Simulation summary

Compound	Symmetry	Case	Functional	Remark	Result
diffusion of the interstitial B in bulk C11b WSi2	-	-	r²SCAN	not checked against measurements	E_mig 1.72 eV
a shorted capacitor of tetragonal (P4mm) PbZr0.5Ti0.5O3 (001) between Cr(001) electrodes	-	17 cation planes thick, ending in PbO, ordered alloy, bcc Cr strained to fit the film, abrupt single-domain model, at the interface that the polarization points away from	r2SCAN+rVV10	not checked against measurements	interlayer spacing between the last cation layer of the film and the first electrode layer 2.47 Å; corrugation of the electrode plane nearest the film 0.41 Å; Bader charge summed over the near half of the electrode, per interface area 3.06 e/nm²; mean QTAIM charge of the outermost O atoms in the film -1.16 e; maximum height of the film's O atoms above its outermost cation plane 0.59 Å
reaction Ni(tmeda)(C2H5)Cl* + H* → Ni(tmeda)Cl* + C2H6* on Al-terminated NiAl(100)	-	tmeda: tetramethylethylenediamine	rev-vdW-DF2	this method missed its lab check; a bond is so stretched that an adsorbate may be little more than its pieces; a pose with a barely broken bond is lower; an earlier saddle may be higher; the top lies below the separated reactants or products	activation barrier with respect to the separately adsorbed reactants -0.26 eV
rutile SnO2	P42/mnm	Cr on Sn's site, charge +1, spin 1/2, about D2h symmetry, nucleus: Cr with 6 O at 1.89 to 1.90 Å, part of the defect and with the most spin	r2SCAN on HSE06 geometries	not checked against measurements; the ground state is unsure	⁵³Cr quadrupole coupling constant -29.3 MHz
amorphous indium gallium zinc oxide with an atomic ratio of In:Ga:Zn = 4:1:1	-	In atom (neighbours O at 2.03, 2.09, 2.10, 2.20 and 2.27 Å; nearest metal Zn at 3.08 Å; 2.49 Å from the defect) at interstitial H (charge +1; as a hydroxyl; nearest metals In at 2.5 Å, In at 2.5 Å, In at 2.8 Å, In at 3.0 Å and In at 3.3 Å)	HSE06 ΔSCF on r2SCAN geometries	not checked against measurements; a learned potential made the glass; without the cell's charged background, about 0.2 eV higher per unit of positive charge	In 3d core-level binding energy shift relative to the In average in the defect-free film 0.32 eV
a single In adatom on bare β-Si3N4(0001)	-	-	r2SCAN+rVV10	this method missed its lab check on metal adatoms; the surface is metastable, as it has a lower form; one such structure, met by chance	adsorption energy vs. the gas-phase atom in the incorporated or restructured geometry -3.124 eV
lone Mn ad-atom on Pd(100)	-	-	RPBE	the same calculation in r2SCAN+rVV10 missed its lab check on barriers; the slab's magnetism may be an artefact	adatom migration barrier for hopping in the most favorable direction 0.729 eV; surface exchange barrier 0.631 eV
bare tetragonal SrTiO3(001), SrO-ended	-	ordered monolayer of C6H6O (R-OH → RO* + H*, R = phenyl, H* on a surface anion), 4.95 molecules per nm², 3 per cell	r2SCAN+rVV10 on rev-vdW-DF2 geometries	not checked against measurements	grafting energy per molecule from the vapour onto the ungrafted surface (favourable when negative) -1.79 eV
hydroxylated α-Al2O3(0001) slab carrying 15.3 bridging OH groups per square nanometre	-	reaction O-ZnEt* + H2O → O-Zn(OH)* + C2H6 (co-reactant's ligand exchange; following O-H* + ZnEt2 → O-ZnEt* + C2H6; the grafted Zn is bonded to one O and two OH of the surface), 1.37 nm² cell	RPBE//r2SCAN+rVV10	not checked against measurements; the reference surface relaxed to a lower form	reactant adsorption energy (negative if bound) -0.25 eV; ΔE from infinitely separated reactants to infinitely separated products -0.71 eV; pre-desorption reaction energy E_rxn (vs. separated reactants) -0.54 eV; energy of desorption of the volatile reaction product -0.17 eV
lone Nb ad-atom on Ru(10-10)	-	-	RPBE	the same calculation in r2SCAN+rVV10 missed its lab check on barriers; the program warned about an electronic state; the slab's magnetism may be an artefact	adatom migration barrier for hopping in the most favorable direction 0.255 eV; activation energy for surface diffusion by hopping, second-lowest-barrier direction 1.067 eV
C on O's site with added H near the interface of amorphous SiO2 on β-Ga2O3(-201)	-	3.2 Å into the β-Ga2O3 from interface 1	r²SCAN	one site in one model; includes a wider rearrangement of the stack; an unsure charge correction; the passivant doesn't stay bonded at the defect; its depth differs with its charge; not checked against measurements	binding energy (positive if bound) relative to interstitial H 5.2 Å into the β-Ga2O3 (Fermi level at mid-gap of β-Ga2O3) 1.53 eV
amorphous gallium zinc oxide with an atomic Ga:Zn ratio of 1:2	-	O atom (bonded to 1 Ga and 3 Zn; 3.58 Å from the defect) at an O vacancy with one H 2.4 Å away (charge -1; as H on metal; the missing O was bonded to 1 Ga and 3 Zn; the metals nearest to the vacant site are Zn at 1.6 Å, Ga at 1.8 Å, Zn at 2.0 Å, Zn at 2.5 Å and Zn at 3.5 Å)	HSE06 on r2SCAN geometries	such values missed their lab check; a learned potential made the glass; metals trap two of the electrons, and in HSE06 such forms are almost never as stable as charge +1	¹⁷O quadrupole coupling constant (C_Q) 3.04 MHz
amorphous indium gallium zinc oxide with an atomic ratio of In:Ga:Zn = 1:1:4	-	In atom (with a share of the trapped electrons; neighbours O at 2.06, 2.09 and 2.13 Å; nearest metal Zn at 2.76 Å; 1.78 Å from the defect) at an O vacancy (charge 0; the missing O was bonded to 1 In and 2 Zn; nearest metals Zn at 1.6 Å, Zn at 1.7 Å, In at 1.8 Å, Zn at 2.8 Å and In at 3.0 Å)	LAK ΔSCF on r2SCAN geometries	not checked against measurements; a learned potential made the glass	In 3d core-level binding energy shift relative to the In average in the defect-free film -0.60 eV
4H-carborundum	-	Rh_Si defect, 4H polytype, charge 0, spin 1/2, on the hexagonal site of Si, about Cs symmetry, nucleus: C with 3 Si at 1.84 to 1.85 Å and 1 Rh at 2.06 Å, 2.06 Å from the atom with the most spin	HSE	-	principal ¹³C hyperfine coupling constant of smallest magnitude 30.9 MHz; ¹³C hyperfine tensor eigenvalue with the second-largest absolute value 30.9 MHz; largest-magnitude principal component of the carbon-13 HFC tensor 82.2 MHz; core contribution to A_iso(¹³C) -18.6 MHz
monoclinic ZrO2	P21/c	Ta on Zr's site next to interstitial H, in its lowest form at each charge	DD-r2SCAN	the pair may not be bound; not checked against measurements	min eig(P_ij), elastic dipole tensor, q = +2, E_F − E_VBM = 0 (positive for expansion) -11.0 eV; elastic dipole P_mid (intermediate eigenvalue, positive for outward expansion of the crystal), charge +2, E_F = VBM -3.3 eV; maximum eigenvalue of the elastic dipole tensor P_ij for q = +2 and E_F = E_VBM (positive = expansive) 0.7 eV
diamond-cubic germanium	Fd-3m, No. 227	Al_Ge–N_Ge center, net spin 1 μB at charge -1 and 0 μB at charge -2	DD-r2SCAN	one charge is never the lowest (negative U)	configuration-coordinate difference ΔQ between the q = -1 and q = -2 equilibrium geometries 3.44 amu^½ Å; largest atom displacement on changing charge state, -1/-2 0.36 Å
short-circuited Mo(110)/HfO2(001)/Mo(110) capacitor with a polar Pca2_1 film	-	8 cation planes thick, bcc Mo strained to fit the film, abrupt single-domain model, polarization counted from cubic fluorite, with 1 O removed for each outermost cation at its top interface, at the top electrode	RPBE on r2SCAN+rVV10 geometries	the same calculation in r2SCAN+rVV10 missed its lab check; includes any change in the interface's bonding	n-type SBH difference between polarization states (away from minus toward the electrode) 0.93 eV
Cu	Fm-3m	solute Zn on the (100) surface, unreconstructed, with the step along [011], on the vicinal (9 -1 1) surface with terraces 11.4 Å wide, one Zn per 7.6 Å of step, with Zn in place of a top-layer Cu atom in the terrace's middle	GGA-PBEsol	converged only to about 0.04 eV	work function minus that of the bare surface -0.04 eV
(2×1)-reconstructed Si0.5Ge0.5(100) surface with each dimer atom terminated by one fluorine atom	-	etch step (*Si)2SiF2 + F2(g) → (*Si)SiF3 + *SiF (F2 breaking the Si-Si back bond; once the site has reacted with 1 F2), at the Si that starts bonded to F at 1.59, F at 1.59, Si at 2.33 and Si at 2.34 Å, whose 2.34 Å bond breaks, 1.22 nm² cell	r2SCAN+rVV10	its k-points omit Γ, so the gap may be too wide; one random arrangement of the alloy	calculated E_gap (thin slab, incl. surface states, before reaction) 1.49 eV; calculated HOMO–LUMO gap of the thin slab after the step (including surface states, any gaseous product removed) 1.65 eV
hydroxylated monoclinic HfO2(-111), with 2.3 terminal OH and 2.3 bridging OH per nm²	-	band of the Hf-O stretch of OH bonded to Hf (one mode per cell) at the reacting site before the step O-H* + SiCl4 → O-SiCl3* + HCl, 1.3 nm² cell	GGA-PBEsol	-	mean bond length ⟨r⟩ of the stretching bonds 2.049 Å
a 6-layer stack of BN in Ab Ca Ab Ca Ab Bc stacking	-	sites lettered from the bottom, anions in capitals	rev-vdW-DF2 with spin-orbit coupling	not checked against measurements	E_VBM(K) − E_vac (top side) -5.805 eV; share of the VBM partial charge density in layer 1 from the bottom 0.00 %; share of the VBM partial charge density in layer 2 from the bottom 55 %; share of the VBM partial charge density in layer 3 from the bottom 0.00 %; share of the VBM partial charge density in layer 4 from the bottom 44 %; share of the VBM partial charge density in layer 5 from the bottom 0.00 %
Ru2Al3	I4/mmm, No. 139	Li_Al defect, the lowest of the inequivalent sites, rich limits set by the pure elements or spontaneous vacancies, ignoring other compounds	optB86b-vdW on r2SCAN geometries	not checked against measurements	dissolution energy of Li from bulk Li (Ru-rich) 0.30 eV; dissolution energy of Li from bulk Li (Al-rich) 1.41 eV
α-quartz silicon dioxide	-	Al_Si–Sn_Si center, charge 0, spin 1/2, about C1 symmetry, nucleus: O with 1 Si at 1.61 Å and 1 Al at 1.71 Å, 2.52 Å from the atom with the most spin	DD-PBE0 on HSE06 geometries	HSE06, which gave the structure, may spread the hole too far	¹⁷O isotropic hyperfine coupling constant -23.7 MHz; ¹⁷O anisotropic HFCC A_aniso (A∥ = A_iso + 2A_aniso) -16.3 MHz; ¹⁷O quadrupole coupling constant 2.34 MHz; spin density integrated over the atom's Voronoi cell 0.089 electrons
the gas-phase ligand exchange Al(CH3)2Cl + SiF4 → Al(CH3)ClF + SiF3CH3	-	-	ωB97X-D3(BJ)	-	d(Al–F) of the new bond in the first product 1.65 Å; Al–F Mayer bond order in the first product (new bond) 1.11; Al Hirshfeld charge (first product) 0.64 e; Si-C distance (new bond, second product) 1.83 Å; Mayer's bond order for the new silicon-carbon bond in the second-listed product 1.18; Hirshfeld charge at the Si center of the second product 0.59 e
an N vacancy near the interface of pseudomorphic Al0.5Ga0.5N on GaN(0001)	-	1.6 Å into the GaN from interface 1, the Ga face, (0001), of GaN against Al0.5Ga0.5N, at a site bonded to 4 Ga	HSE	one site in one model; this method missed its lab check	trap energy E_T − E_v in GaN band-edge reference, vertical transition 0 → -1 3.93 eV; Franck-Condon shift in the final state of the 0 → -1 charge transition 0.76 eV; trap energy E_T − E_v in GaN band-edge reference, vertical transition -1 → 0 2.39 eV; Franck-Condon shift in the final state of the -1 → 0 charge transition 0.78 eV; configuration-coordinate difference ΔQ between the 0 and -1 charge states 3.0 amu^½ Å
zinc blende gallium(III) arsenide	F-43m, No. 216	N_As–V_Ga center, in its lowest form at each charge	HSE	-	min eig(P_ij), elastic dipole tensor, q = -2, E_F − E_VBM = 0 (positive for expansion) -20.0 eV; elastic dipole P_mid (intermediate eigenvalue, positive for outward expansion of the crystal), charge -2, E_F = VBM -15.3 eV; maximum eigenvalue of the elastic dipole tensor P_ij for q = -2 and E_F = E_VBM (positive = expansive) -6.2 eV
gas-phase OA reaction Rh(hfac)(CO)2 + H2 ⟶ RhH2(hfac)(CO)2	-	hfac: hexafluoroacetylacetonate	PBE0-D3(BJ)//ωB97X-D3(BJ)	the same calculation in ωB97M-V missed its lab check on transition metals' reaction enthalpies	enthalpy of reaction at 298 K 34.8 kJ mol⁻¹
the reaction SiBrI2* → SiBrI* + I* on C54-TiSi2(131)	-	-	non-spin-polarized r2SCAN+rVV10//rev-vdW-DF2 in VASP	the same calculation in rev-vdW-DF2 missed its lab check; these minima needn't be the lowest	activation barrier of the forward step, referenced to the local minimum just before the saddle point 0.047 eV; reverse barrier height measured from the first local minimum past the saddle point 0.357 eV
a single F adatom on Hf(0001)	-	-	GGA-PBEsol	the same calculation in r2SCAN+rVV10 missed its lab check on barriers	adatom migration barrier for hopping in the most favorable direction 0.317 eV
planar-constrained hexagonal h-GaN with 25% of the cations replaced by Zn and 25% by Ge	-	stress-free, one quasi-random Ga24Zn12Ge12N48 cell	r2SCAN+rVV10	not checked against measurements	a-axis lattice parameter 3.306 Å; lattice constant c 4.706 Å
excess carbon atom in a-Ru70Ta30	-	mean over cells	r2SCAN on a learned potential's geometries	a learned potential made the glass	mean hop length along the easiest endless path 1.4 Å
outward diffusion of C at the Al-terminated θ-CuAl2(001) surface	-	1.4 C atoms/nm², from its most stable site 2.15 to 5 Å deep to that up to 2.15 Å deep	r2SCAN+rVV10 + harmonic transition-state theory on rescaled rev-vdW-DF2 geometries and vibrations	not checked against measurements	log10 of the rate coefficient in 1/s at 200 °C 6.0; log10 of the rate coefficient in 1/s at 300 °C 7.2; log10 of the rate coefficient in 1/s at 400 °C 8.1